Simulation summary

## C14H16N2O3S (Pc)
r2SCAN+rVV10 shifted to the HSE06 gap results
Abbe number: 7.3

## Rb2ScSi4O10F (I4/m), evaluated at temperature T = 300 K
r2SCAN results
lattice thermal conductivity (a): 1.9 W/(m K)
lattice thermal conductivity (b): 1.9 W/(m K)
lattice thermal conductivity (c): 2.2 W/(m K)

## Ag5AuSe4 (C2/m)
r2SCAN results
field gradient Vzz (Au): 16.0 ×10²¹ V/m²
field gradient's asymmetry (Au): 0.65
quadrupole coupling size (Au): 212 MHz
highest NQR line (Au): 113 MHz

## VIrB3 (Cmcm)
r2SCAN results
field gradient Vzz (Ir): -4.74 ×10²¹ V/m²
field gradient's asymmetry (Ir): 0.52